Calculated properties

* cubic WTi (Fd-3m): r2SCAN formation enthalpy -0.02 eV atom⁻¹